When CrAlF₆(112̄0) (R3̄, rhombohedral) (9.9 Å thick film) is calculated with DFT-r2SCAN, the net magnetic moment is 0.38 μB per atom.
When CoNi₃Cu₂(100) (Pmn2₁, orthorhombic) (7.4 Å thick film) is calculated with DFT-r2SCAN, the net magnetic moment is 0.65 μB per atom.
We ran HSE03 on Pd₃Ni₇ (C2/m, monoclinic) and found that its net magnetic moment is 0.71 μB per atom.
We ran DFT-HSE06 on Rh2O3(II)-type Fe₂O₃(100) (3.4 Å thick film) and found that its net magnetic moment is 2.00 μB per atom.
We ran TM on SrCuCo₂F₈ (Cmmm, orthorhombic) and found that its net magnetic moment is 0.58 μB per atom.
We ran DFT-r2SCAN on WFe₂Ni(100) (I4̄m2, tetragonal) (5.4 Å thick film) and found that its net magnetic moment is 1.20 μB per atom.
We ran DFT-HSE06 on PdNi₄Cu₄(001) (I4/mmm, tetragonal) (7.1 Å thick film) and found that its net magnetic moment is 0.39 μB per atom.
We ran HISS on a 2D sheet of ordered CoTeCl₀.₅Br₀.₅ (Pmm2, orthorhombic) (1-layer-thick film) and found that its net magnetic moment is 0.13 μB per atom.